Crystal; Space group; System; Method; Remark; Result
bare anatase TiO2(101); -; intact adsorbed N2H4, coverage 0.86 per nm²; r2SCAN on r2SCAN+rVV10 geometries; -; E_vac(with adsorbate) − E_vac(without adsorbate) -0.40 eV
amorphous HfO₂ with 6.7 OH groups/nm²; -; Al atom (bonded to 3 N, and to O of the surface) of intact adsorbed Al(NMe2)3, coverage 0.84 × 10¹⁴ cm⁻²; r2SCAN ΔSCF on r2SCAN+rVV10 geometries; "not checked against measurements; one small patch, and a learned potential made the glass; at best metastable, as a reacted form is lower"; "core-level Al 2p3/2 binding-energy shift (relative to Al bonded to 3 N in gaseous Al(NMe2)3) -0.56 eV; initial-state part of the Al 2p3/2 shift (relative to Al bonded to 3 N in gaseous Al(NMe2)3) 0.34 eV; final-state (screening) part of the Al 2p3/2 shift (relative to Al bonded to 3 N in gaseous Al(NMe2)3) -0.90 eV"
fourth transition state (TS4) of HF₂⁻ attack on the Si-O bond of the SiO₂ model cluster SiF₃-OSi(OH)₃ in water; -; "6 further explicit waters, etchant at 1 mol/L, associative path; at this point: Si-O breaks"; ωB97M-V/SMD//B3LYP-D4; -; "Si-O Wiberg bond order (bond to the leaving group) 0.04; IAO-derived charge of the silicon center 2.08 e; IAO atomic charge on the departing O atom -0.90 e"
α-cristobalite SiO₂(101) surface with a single-silanol density of 4.9 nm⁻²; -; "reaction O-Mn(EtCp)* + H2S → O-Mn(SH)* + EtCpH (co-reactant's ligand exchange; following O-H* + Mn(EtCp)2 → O-Mn(EtCp)* + EtCpH; the grafted Mn is bonded to one O and one OH of the surface), 1.63 nm² supercell"; RPBE//r2SCAN+rVV10; r2SCAN+rVV10 missed its lab check on barriers; "transition-state energy relative to the adsorbed state 0.44 eV; transition state energy with respect to the isolated reactants 0.32 eV; barrier for the back reaction of the adsorbed products 0.67 eV; energetic span δE, max(Ej − Ei) with state j after state i, desorption included 0.44 eV"
Zn₇MgSe₈; F4̄3m; Sn(Se) center, site 16e of an ordered alloy, 4 Zn neighbours, ⟨d⟩ = 2.47 Å; HSE06; -; full width at half maximum of the emission band at room temperature for electron capture at charge +1 0.38 eV
the reaction Si3H8* → SiH3SiHSiH3* + H* on Ni/Si-terminated NiSi(111) precovered with 6.9 Cl per nm²; -; 1.16 nm² cell; harmonic transition-state theory on RPBE//rev-vdW-DF2; no saddle was found on the path; log₁₀ of the reaction probability per gas-surface collision at 300 °C, without blocking by the layer -23.0
amorphous In-Ga-Zn-O (In:Ga:Zn = 3:2:1); -; "O atom (neighbours In at 2.06 Å (which has 6 O), In at 2.13 Å (5 O), Zn at 2.14 Å (5 O), In at 2.37 Å (4 O); 3.51 Å from the defect) at an O vacancy holding one H (charge -1; as H on metal; the missing O was bonded to 2 In, 1 Ga and 1 Zn; nearest metals Ga at 1.6 Å, In at 2.1 Å, In at 2.2 Å, Zn at 2.9 Å and Zn at 3.0 Å)"; LAK ΔSCF on r2SCAN geometries; "not checked against measurements; a learned potential made the glass; it may ionize in a larger cell; metals trap two of the electrons, and in HSE06 such forms are almost never as stable as charge +1; without the cell's charged background, about 0.2 eV higher per unit of positive charge"; O 1s binding energy relative to the average for oxygen in the defect-free film -0.82 eV
Lu-substituted R3m InGaZnO₄ (Ga-site fraction 6.25%, dopant density 7.7×10²⁰ cm⁻³); -; layered Ga/Zn ordering, periodically repeated neutral impurities, r2SCAN lattice of the pure host crystal, spin-orbit coupling not included; LAK on r2SCAN geometries; not checked against measurements; number of free carriers per dopant atom in the host bands 0.00
amorphous InGaZnO₄ with 6.9 OH/nm²; -; band of the O-H stretch of hydrogen-bonded OH bonded to Al, Ga and In (one mode per cell) at the reacting site after the step O-H* + O-AlMe2* → (O)2AlMe* + CH4 (earlier: AlMe3 monomer binds at O-H and loses Me as CH4), 1.2 nm² surface cell; PBEsol; "one small patch, and a learned potential made the glass; another conformer than in r2SCAN+rVV10; the product may have lower forms"; average interatomic distance in the bonds that stretch 1.014 Å
near-interface Si dangling bond with three Si back-bonds at HfO₂/Si(001); -; 0.7 Å into the Si from interface 2, the lower (001) face of Si against HfO2, total charge -1, reaction: Si-H + H in a bond of the channel → bare Si + H2; HSE06; "one path at one site in one model; the atom ends bonded to another, not bare; only one step of a longer route, starting from an intermediate; the products have a lower arrangement; this method missed its lab check"; energy of the final state relative to the neutral dangling bond alone, H2 in the gas and an electron at the conduction edge of Si -0.72 eV
Ga vacancy in the interface region of an Al₂O₃ overlayer on Ga-terminated GaAs(001); -; site 3.2 Å inside GaAs from interface 1, where the upper (001) face of GaAs, terminated by cations, meets Al₂O₃, with 4 As nearest neighbours; HSE06; one site in one model; "total spin magnetisation in charge state -1 0.00 μB; closest As–As distance across the vacancy at charge -1 2.55 Å"
diniobium nitride; P3̄1m; potassium diffusion via vacancies, Nb-site substitutional–vacancy pair, vacancy also on the Nb site; optB86b-vdW on r2SCAN geometries; the same calculation in r2SCAN missed its lab check; extrinsic diffusion activation energy (fixed vacancy concentration) 2.91 eV
near-interfacial O_i defect in a heterostructure of HfO₂/SiO₂ on Si₀.₇₅Ge₀.₂₅(001) epitaxially strained to Si; -; depth 0.9 Å into a-SiO₂ above interface 1, the upper Si₀.₇₅Ge₀.₂₅(001) face, Si coordination 2 at charge 0 and 2 at charge -2; HISS; "one site in one model; shallow levels aren't counted; the defect moves or rebonds away from this site; its depth differs with its charge"; charge state with the lowest formation energy at every Fermi level in the Si₀.₇₅Ge₀.₂₅ gap -2 e
IrSi; Pnma; MnP-type structure, axes b < a < c, in shear on (100) along [010], other stresses relaxed; PBEsol; -; "true stress in shear at 1.4% strain 1.55 GPa; true stress in shear at 3.5% strain 3.78 GPa; true stress in shear at 7% strain 6.93 GPa; true stress in shear at 10.5% strain 8.98 GPa; true stress in shear at 14% strain 10.1 GPa; true stress in shear at 17.5% strain 10.8 GPa"
cubic yttrium oxide; Ia3̄; nearest-neighbor Hᵢ–Ca(Y) pair, charge 0, C1 symmetry, local vibrational mode: the 2nd highest of 3, a bend or wag of H across its bond to O; r²SCAN; -; "deuterium isotopic shift Δν in the harmonic approximation (D substituted for the defect H) -251.4 cm-1; harmonic frequency ratio r = ω(H)/ω(D) for deuterium substitution of the defect's hydrogen 1.366; harmonic isotopic shift on replacing ¹⁶O with ¹⁸O at a site 0.98 Å from the defect's H -1.2 cm-1"
the gas-phase reaction Ru(C2H5)Cp(CO)2 + Si(O)(OSiH3)2 → Ru(OSi(OSiH3)2(CH2CH3))Cp(CO)2; -; "second reactant: a molecular model of a silanone, which is an Si=O; surface modeled: silica"; r2SCAN-D4//ωB97X-D3(BJ); not checked against measurements; ΔH of reaction at 298 K -205.9 kJ/mol
CF₂/GaP(110), clean surface; -; coverage 0.80 × 10¹⁴ cm⁻², molecular state; HSE06-D3//r2SCAN+rVV10; "the same calculation in r2SCAN+rVV10 missed its lab check; a bond of the surface opens"; adsorption energy, defined as E(adsorbate/surface) − E(surface) − E(free adsorbate) -1.31 eV
otherwise uncovered (110) surface of AlAs; -; "reaction Ga(CH3)2* → GaCH3* + CH3* (decomposition of an adsorbed fragment; the group's CH3 moves to a surface Al atom that is three or more bonds from its site, and its Ga atom bonds to a surface As atom that is two bonds from its site) at two bonded surface atoms (Al-CH3 and As-Ga(CH3)2), 1.36 nm² supercell"; HSE06-D3(BJ)//r2SCAN+rVV10; not checked against measurements; "reaction energy ΔE 0.49 eV; ΔEr (product at best site found) -0.01 eV"
the reaction Ti(CH3)Cl3* + H* → Ti(CH3)Cl2* + HCl* on Si-terminated C49-TiSi2(021) (axes a < c < b); -; -; harmonic transition-state theory on rev-vdW-DF2; "this method missed its lab check on barriers; an adsorbed state has a lower form, perhaps behind a barrier; only an estimate, as no saddle converged"; "log10 of the forward rate constant in site⁻¹ s⁻¹ at 200 °C and unit coverages 3.6; log10 of the forward rate constant in site⁻¹ s⁻¹ at 300 °C and unit coverages 5.2; log10 of the forward rate constant in site⁻¹ s⁻¹ at 400 °C and unit coverages 6.3"
SiH₃CH₃(a) → SiH₂CH₃(a) + H(a) on Si-terminated Mo₃Si(110) predosed to a coverage of 11.1 C atoms/nm²; -; supercell area of 1.35 nm²; optB88-vdW//rev-vdW-DF2; "the same calculation in rev-vdW-DF2 missed its lab check on clean surfaces' barriers; the surface itself rearranges; the layer rearranges into a lower form than its reference; the layer has a lower arrangement that the search missed; counts from the reactant's rearranged layer; may include a further rebuilding of the surface"; reverse barrier referenced to the products adsorbed separately 1.29 eV
titanium monosilicide; Pnma; platinum diffusion via vacancies, on the Ti site, paired with a V_Ti, axes b < c < a; optB86b-vdW on r2SCAN geometries; not checked against measurements; impurity–vacancy binding energy (positive if attractive) 0.51 eV
gas-phase protolysis RuCp2 + CH3CH2OH → Ru(CH3CH2O)Cp + CpH; -; -; ωB97M-V//ωB97X-D3(BJ); this method missed its lab check on transition metals' reaction enthalpies; "ΔH of reaction at 298 K 252.8 kJ/mol; ΔG of reaction at 100 °C and 1 bar 236.2 kJ/mol; ΔG of reaction at 200 °C and 1 bar 232.5 kJ/mol; ΔG of reaction at 300 °C and 1 bar 229.0 kJ/mol; ΔG of reaction at 400 °C and 1 bar 225.6 kJ/mol"
4H-silicon carbide; P6₃mc; Ta(Si) center, 4H polytype, charge 0, spin 1/2, on the quasi-cubic site of Si, about C1 symmetry, nucleus: Si with 4 C at 1.87 to 1.91 Å, 2.99 Å from the atom with the most spin; HSE06; "not fully relaxed; rough, as it's sensitive to the k-mesh; the isotropic part lacks core polarization"; "²⁹Si isotropic hyperfine coupling constant -30.3 MHz; anisotropic part b of the silicon-29 hyperfine interaction (where A∥ = a + 2b) -0.95 MHz"
S_O near the a-HfO₂/monolayer MoS₂ interface; -; interface 2, depth 0.9 Å into a-HfO₂, 3 hafnium neighbors; TASK; "one site in one model; a metastable level in HSE06; includes a wider rearrangement of the stack; the same calculation in HSE06 missed its lab check"; Et − EV (+1/0, ML MoS₂) 0.80 eV
a-Al₂O₃/a-InGaZnO₄ stack; -; "C on O's site with added H (charge +7; 4.6 Å into the amorphous InGaZnO4 from the interface; nearest its centre are O at 1.4 Å, C at 1.6 Å and H at 1.6 Å) in a stack"; PBEsol on HSE06 geometries; "atoms' shifts narrowly missed their lab check; one small model of the interface; includes a wider rearrangement of the stack; an unsure alignment; atoms move off their sites"; "initial-state contribution to the defect-induced O 1s binding-energy shift ΔEB of an individual atom 2.5 Å from the defect center (algebraically higher of 2 distinct shifts at that distance) 0.68 eV; defect-induced O 1s core-level binding-energy shift without final-state effects, for an individual atom 2.8 Å from the defect centre 3.67 eV; defect-induced Ga 2p core-level binding-energy shift without final-state effects, for an individual atom 3.1 Å from the defect centre 0.58 eV; defect-induced O 1s core-level binding-energy shift without final-state effects, for an individual atom 3.4 Å from the defect centre 1.25 eV; defect-induced Zn 2p core-level binding-energy shift without final-state effects, for an individual atom 3.5 Å from the defect centre 1.10 eV; defect-induced O 1s core-level binding-energy shift without final-state effects, for an individual atom 3.5 Å from the defect centre 1.27 eV"
bare Ir(111); -; "C atom (in C5H7CuO2; bonded to O and 2 C; one of 2 alike) of the adsorbed product of the step Cu(acac)2 → Cu(acac)* + acac*, coverage 0.98 per nm²"; r2SCAN on r2SCAN+rVV10 geometries; the product may have lower forms; initial-state Bader charge of C (no core hole) 0.70 e
BaTiO₃ (perovskite, 8 f.u. cell, 3 Nd in place of Ba, 3 Al in place of Ti); -; single SQS, relaxed to zero stress; HSE06 on r2SCAN+rVV10 geometries; "not checked against measurements; the frozen 4f shell biases this method"; energy of formation from the perovskites, 0.625 BaTiO₃ + 0.375 NdAlO₃ 246.0 meV per formula unit
amorphous In-Ga-Zn oxide (In:Ga:Zn = 5:1:6); -; "O atom (neighbours Zn at 1.99 Å (which has 4 O), Zn at 2.02 Å (4 O), In at 2.11 Å (3 O), In at 2.19 Å (6 O); 3.36 Å from the defect) at an O vacancy holding one H (charge 0; as H on metal; the missing O was bonded to 2 In and 2 Zn; nearest metals In at 1.7 Å, In at 2.1 Å, Zn at 2.5 Å, Zn at 2.7 Å and Zn at 2.9 Å)"; LAK on r2SCAN geometries; "a learned potential made the glass; it may ionize in a larger cell; this form is never the stable one in HSE06"; "s-channel spin population in the atom's projector augmented-wave sphere 0.005 electrons; atomic p spin population (PAW sphere) 0.059 electrons"
β-Si3N4(0001) with 6.0 NH2 and 6.0 NH per nm²; -; band of the N-H stretch of weakly hydrogen-bonded NH bonded to two Si (one mode per cell) at the reacting site before the step N-HfCl3* + N2H4 → N-HfCl2(NHNH2)* + HCl (earlier: HfCl4 binds at N-H and loses Cl as HCl), 1.5 nm² cell; r2SCAN+rVV10; "such values missed their lab check in r2SCAN+rVV10; rough for a hydrogen-bonded group"; anharmonic vibrational frequency in the Morse approximation 3192 cm-1
Ru-site Ni in the Σ5 (210)/[001] symmetric tilt GB of RuAl with the CsCl structure; -; 0.84 solute atoms/nm²; r²SCAN; the solute's site lies off the boundary plane; "closest Ni-Al approach 2.42 Å; closest Ni-Ru approach 2.77 Å; grain boundary expansion relative to the clean boundary, measured along the boundary normal -0.01 Å"
pristine W(110); -; "surface W atom (bonded to 10 W, and to C and Ru of the adsorbate; 0.1 Å above the adsorbate-free surface's top heavy atom) beside intact adsorbed RuCp2, coverage 0.88 × 10¹⁴ cm⁻²"; r2SCAN on r2SCAN+rVV10 geometries; partly dissociated, with a bond stretched by over 18%; "initial-state Bader charge of W (no core hole) 0.16 e; final-state Bader charge of W, including the core-hole charge -0.42 e"
amorphous In-Ga-Zn-O (In:Ga:Zn = 2:1:2); -; "14 O atoms (those within 4 Å of the defect) at an O vacancy holding one H (charge -1; as H on metal; the missing O was bonded to 3 In and 1 Zn; nearest metals In at 1.8 Å, In at 2.2 Å, Zn at 2.2 Å, In at 2.3 Å and Zn at 3.7 Å)"; r²SCAN; "not checked against measurements; a learned potential made the glass; it may ionize in a larger cell; metals trap two of the electrons, and in HSE06 such forms are almost never as stable as charge +1; without the cell's charged background, about 0.2 eV higher per unit of positive charge"; mean initial-state chemical shift in O 1s binding energy with respect to the same sites in the defect-free host -0.09 eV